{"compound": "rock-salt MgS", "space_group": "Fm-3m", "method": "HISS", "remark": "doubtful: it includes the strain energy of another functional's geometry", "energy relative to the zinc blende structure [meV/atom]": -22.06}
{"compound": "B1 ZnPo", "method": "RPA@r²SCAN", "energy relative to the zinc blende structure [meV/atom]": 231.4}